We ran rev-vdW-DF2 on a (10-10) slab of MgSn5 (P-62m) (14.8 Å thick film) (remark: doubtful: it includes the strain energy of another functional's geometry) and found that its surface energy γ is 0.4 J/m^2.

When a (110) slab of L21 Zr2TiAl (7.2 Å thick film) is calculated with DFT-LDA (remark: doubtful: it includes the strain energy of another functional's geometry), the surface energy γ is 1.9 J/m^2.

When a (001) slab of SrAu3Sn2 (C2/m) (13.2 Å thick film) is calculated with GGA-PBEsol, the surface energy γ is 0.7 J/m^2.

When the (110) surface of ScTiIrNi (F-43m) (6.6 Å film) is calculated with HISS+SOC (remark: doubtful: it includes the strain energy of another functional's geometry), the surface energy γ is 1.7 J/m^2.

We ran vdW-DF2 on a (110) slab of Hf2Nb2Zn (I4/mmm) (7.0 Å thick film) (remark: doubtful: it includes the strain energy of another functional's geometry) and found that its surface energy γ is 1.7 J/m^2.

We ran GGA-PBEsol on a (11-20) slab of Si5C3 (P3m1) (4.8 Å thick film) and found that its surface energy γ is 1.6 J/m^2.

When the (110) surface of Au4Si (I-42m) (4.0 Å film) is calculated with PET-MAD-S 1.6 (machine-learned potential), the surface energy γ is 0.9 J/m^2.

We ran r²SCAN on a (010) slab of TiIr2 (Cmmm) (5.9 Å thick film) and found that its surface energy γ is 3.2 J/m^2.

When a (100) slab of BaCoSi (P4/nmm) (7.8 Å thick film) is calculated with MACE-MPA-0 (machine-learned potential), the surface energy γ is 0.7 J/m^2.

We ran r²SCAN on the (010) surface of InAuNiSn (C2/m) (8.3 Å film) and found that its surface energy γ is 1.0 J/m^2.

When a (001) slab of Rh4Ni (Immm) (6.6 Å thick film) is calculated with r2SCAN+SOC (remark: doubtful: it includes the strain energy of another functional's geometry), the surface energy γ is 2.4 J/m^2.

We ran r2SCAN+SOC on a (110) slab of CsCl-type RhZn (14.7 Å thick film) and found that its surface energy γ is 1.9 J/m^2.